First-principles data

ordered Sc₀.₁₂₅Ga₀.₈₇₅N (space group Cm) by evGW0 → theoretical VBM–CBM gap 3.72 eV
GaHf₃N₂(101̄0) surface (space group P6₃/mmc) by RPBE → DFT (RPBE) adsorption energy for H* -0.561 eV
wakefieldite (yttrium orthovanadate), gap: HSE06, wavelength: 589, thickness: 500 by r2SCAN with independent particles and HSE06's gap, at 589 nm → real part of the refractive index at 589 nm (provided the direct gap exceeds the photon energy) 2.08, Δn at 589 nm (for hν < direct E_g) 0.182
Mg₂Hg₂Te₃Se (space group C2) by hybrid DFT (HSE06) → theoretical minimum direct energy gap 1.54 eV, theoretical energy gap including spin-orbit interaction 1.32 eV